| Formula | Case | Theory | Remark | Maximum total ionisation cross section by electron impact [Å²] | E(σ_max) for electron-impact ionization [eV] |
|---|---|---|---|---|---|
| gaseous SeOF2 | name: difluorooxoselenium | binary-encounter-Bethe (BEB) theory on Hartree-Fock orbitals with an ωB97M-V threshold | not checked against measurements | 5.97 | 106 |
| gaseous VO(NH2)2 | name: diamidooxovanadium | binary-encounter-Bethe (BEB) theory on Hartree-Fock orbitals with an ωB97M-V threshold | not checked against measurements; its ionization threshold is unsure; Hartree-Fock's electronic state may differ from DFT's | 9.61 | 86 |
| gaseous Sc(MeCp) | name: (methylcyclopentadienyl)scandium | binary-encounter-Bethe (BEB) theory on Hartree-Fock orbitals with an ωB97M-V threshold | not checked against measurements; Hartree-Fock's electronic state may differ from DFT's | 18.2 | 66 |
| gaseous HfCp(NMe2) | name: (cyclopentadienyl)(dimethylamido)hafnium | binary-encounter-Bethe (BEB) theory on Hartree-Fock orbitals with an ωB97M-V threshold | not checked against measurements; Hartree-Fock's electronic state may differ from DFT's; spin-contaminated | 24.5 | 68 |